DFT results

cubic Y2O3 (Ia-3), Al on Y's site next to Zr on Y's site, charge 0, spin 1/2, on the Y site with 6 O at a mean 2.28 Å and the Y site with 6 O at a mean 2.28 Å, about C1 symmetry, nucleus: Y with 6 O at 2.24 to 2.39 Å, 3.84 Å from the atom with the most spin; HSE06 (remark: hardly checked against measurements for such a metal; the orbital term is left out, and may be large; the isotropic part lacks core polarization); ⁸⁹Y principal hyperfine coupling constant (smallest in magnitude): -15.4 MHz; ⁸⁹Y principal hyperfine coupling constant (intermediate in magnitude): -16.4 MHz; largest-magnitude principal value of the ⁸⁹Y hyperfine tensor: -22.7 MHz